{"compound": "SrCaZn₃", "space_group": "Cmcm, #63", "method": "DFT (r2SCAN)", "worst-axis ρ0λ [×10⁻¹⁶ Ω m²]": 21.3}